At the PBE level, NbTaHfC$_{3}$ [P3m1] shows a cell parameter a of 3.208 Å and a lattice parameter c of 7.841 Å.